Calculated properties

Compound & Symmetry & System & expt. & Method & Result \\
\hline
TaWN & P3m1 & - & - & PBEsol & ρ 16.60 g/cc; average nearest-neighbor distance ⟨d_NN⟩ 2.128 angstrom; cell parameter a 3.040 angstrom; lattice parameter c 4.733 angstrom; average distance from the Ta site to its 3 nearest neighbors 2.157 angstrom \\
antifluorite Li2S & Fm-3m & +1.5% biaxial strain in the (110) plane & unstrained Li2S (fluorite, Fm-3m): density = 1.63 g/cm³ (X-ray) & PBEsol & ρ 1.652 g/cc; average nearest-neighbor distance ⟨d_NN⟩ 2.453 angstrom; shortest bond length from Li to its first coordination sphere 2.453 angstrom; largest Li–ligand distance in the first coordination shell 2.480 angstrom; ε_zz (z normal to the (110) plane) -0.656 % \\
cubic LaH2 & - & under biaxial strain of +3% in the (001) plane & unstrained LaH2 (fcc, Fm-3m): density = 5.14 g/cm³ & PBEsol & ρ 5.222 g/cc; average nearest-neighbor distance ⟨d_NN⟩ 2.444 angstrom; shortest bond length from La to its first coordination sphere 2.444 angstrom; largest La–ligand distance in the first coordination shell 2.444 angstrom; ε_zz (z normal to the (001) plane) -3.561 % \\
Al3Pb & Pm-3m & - & - & PBEsol & ρ 5.784 g/cc; average nearest-neighbor distance ⟨d_NN⟩ 3.081 angstrom; cell parameter a 4.357 angstrom; mean interatomic distance between lead and its 12 nearest neighbouring atoms 3.081 angstrom; mean interatomic distance between aluminum and its 12 nearest neighbouring atoms 3.081 angstrom \\
NaIn & Fd-3m & +2.4% biaxial strain in the (001) plane & unstrained NaIn (B32, Fd-3m): density = 4.7 g/cm³ & PBEsol & ρ 4.601 g/cc; average nearest-neighbor distance ⟨d_NN⟩ 3.187 angstrom; shortest bond length from In to its first coordination sphere 3.187 angstrom; largest In–ligand distance in the first coordination shell 3.187 angstrom; ε_zz (z normal to the (001) plane) -2.930 % \\
B2NP & P3m1 & - & - & PBEsol & ρ 3.181 g/cc; average nearest-neighbor distance ⟨d_NN⟩ 1.689 angstrom; cell parameter a 2.876 angstrom; lattice parameter c 4.852 angstrom; average distance from the B site to the atoms in its nearest-neighbour shell 1.695 angstrom \\
sudburyite (PdSb) & - & - & density = 9.41 g/cm³ (sudburyite, calculated from X-ray cell), a = 4.078, c = 5.593 Å (NiAs type, 298 K) & PBEsol & ρ 9.398 g/cc; average nearest-neighbor distance ⟨d_NN⟩ 2.740 angstrom; cell parameter a 4.087 angstrom; lattice parameter c 5.573 angstrom; average distance from the Sb site to its 6 nearest neighbors 2.740 angstrom \\
Ga2AlN3 & I-4m2 & - & - & PBEsol & ρ 5.208 g/cc; average nearest-neighbor distance ⟨d_NN⟩ 1.921 angstrom; cell parameter a 3.156 angstrom; lattice parameter c 13.34 angstrom; average distance from the Ga site to its 4 nearest neighbors 1.947 angstrom \\
TaMo3 & Pm-3m & - & - & r2SCAN & ρ 11.74 g/cc; average nearest-neighbor distance ⟨d_NN⟩ 2.862 angstrom; cell parameter a 4.048 angstrom; average distance from the Mo site to its 12 nearest neighbors 2.862 angstrom \\
zinc-blende GaP & F-43m & -2.25% biaxial strain in the (001) plane & unstrained GaP (zinc blende, F-43m): density = 4.138 g/cm³ & PBEsol & ρ 4.275 g/cc; average nearest-neighbor distance ⟨d_NN⟩ 2.334 angstrom; shortest bond length from Ga to its first coordination sphere 2.334 angstrom; largest Ga–ligand distance in the first coordination shell 2.334 angstrom; ε_zz (z normal to the (001) plane) 1.984 % \\
zinc-blende AlP & F-43m & +0.8% biaxial strain in the (110) plane & unstrained AlP (cubic, F-43m): density = 2.4 g/cm³ (300 K) & PBEsol & ρ 2.325 g/cc; average nearest-neighbor distance ⟨d_NN⟩ 2.374 angstrom; shortest bond length from P to its first coordination sphere 2.374 angstrom; largest P–ligand distance in the first coordination shell 2.382 angstrom; ε_zz (z normal to the (110) plane) -0.511 % \\
Cu3AlIn2O6 & C2/m & - & - & PBEsol & ρ 6.091 g/cc; average nearest-neighbor distance ⟨d_NN⟩ 1.899 angstrom; cell parameter a 5.466 angstrom; b 9.486 angstrom; lattice parameter c 6.005 angstrom; angle between the a and c axes of the conventional cell 107.9 degrees \\
TlBiSe2 & R-3m & - & a = 4.24, c = 22.33 Å (rhombohedral, hexagonal axes) & PBEsol & ρ 8.238 g/cc; average nearest-neighbor distance ⟨d_NN⟩ 3.011 angstrom; cell parameter a 4.240 angstrom; lattice parameter c 22.19 angstrom; average distance from the Se site to its 6 nearest neighbors 3.072 angstrom \\
Ru2AlSi & P4/mmm & periodic 2/2 multilayer & - & PBEsol & ρ 8.402 g/cc; average nearest-neighbor distance ⟨d_NN⟩ 2.510 angstrom; cell parameter a 2.932 angstrom; lattice parameter c 11.82 angstrom; mean interatomic distance between aluminum and its 8 nearest neighbouring atoms 2.582 angstrom; mean interatomic distance between silicon and its 8 nearest neighbouring atoms 2.513 angstrom \\
NaP3 & R-3m & - & - & PBEsol & ρ 1.581 g/cc; average nearest-neighbor distance ⟨d_NN⟩ 2.234 angstrom; cell parameter a 5.015 angstrom; lattice parameter c 16.77 angstrom; average distance from the P site to the atoms in its nearest-neighbour shell 1.976 angstrom \\
VAl2 & P6/mmm & - & - & PBEsol & ρ 4.032 g/cc; average nearest-neighbor distance ⟨d_NN⟩ 2.553 angstrom; cell parameter a 4.340 angstrom; lattice parameter c 2.649 angstrom; average distance from the Al site to its 3 nearest neighbors 2.505 angstrom \\